DFT results

1. pristine AlN(10-10), etch step CF4(g) → CF2 (on 1 N) + 2 F (each on 1 Al), with the surface's Al-N formed, and Al-N parted (CF4 breaking its C-F bond), 0.93 nm² supercell: rev-vdW-DF2//r2SCAN+rVV10 (remark: not checked against measurements; crowded by its periodic images) adsorption energy before reaction (negative if bound) -0.26 eV, reaction energy (from the separated reactants to the product) -5.19 eV
2. otherwise clean Au(111) slab with adsorbed Hf(N(CH3)2)4, coverage 0.86 × 10¹⁴ cm⁻², molecular state: r2SCAN+rVV10 (remark: the real surface's reconstruction is left out) shortest bond from adsorbate Hf to surface Au 3.16 Å, shortest bond from adsorbate N to surface Au 2.46 Å, largest change in Hf-N bond length on adsorption 0.078 Å, largest change in C-N bond length on adsorption 0.016 Å
3. fivefold-coordinated site on GaF3(01-12), reaction Ga* + 3 F* + PEt3(g) → Ga vacancy + GaF3(PEt3)(g) at a top Ga atom (originally bonded to 5 F), surface unit cell of 2.01 nm²: r2SCAN+rVV10 (remark: not checked against measurements) overall reaction energy per atom removed 2.76 eV
4. clean Si(001)-(2×1) surface, band of the rock of AsH2 bonded to Si (one mode per cell) at the reacting site after the step AsH3(g) → AsH2* + H* (at the two atoms of one dimer (bare Si and bare C)), 2.4 nm² supercell: DFT (PBEsol) (remark: not checked against measurements; the product may have lower forms; rough, from few k-points) infrared intensity (per cell, summed over both in-plane directions) 480 km/mol